Calculated properties

r2SCAN meta-GGA run on cubic NbN (space group Fm-3m), compression ∥ [100], all other σ_ij = 0 (remark: in r2SCAN the structure is unstable, or nearly so, even before it's strained) finished: distance between the Nb-N neighbours that the load stretches most (at 0% compressive strain) = 2.206 Å, distance between the Nb-N neighbours that the load stretches most (at 0.8% compressive strain) = 2.209 Å, distance between the Nb-N neighbours that the load stretches most (at 2% compressive strain) = 2.214 Å, distance between the Nb-N neighbours that the load stretches most (at 4% compressive strain) = 2.224 Å, distance between the Nb-N neighbours that the load stretches most (at 6% compressive strain) = 2.233 Å, distance between the Nb-N neighbours that the load stretches most (at 8% compressive strain) = 2.245 Å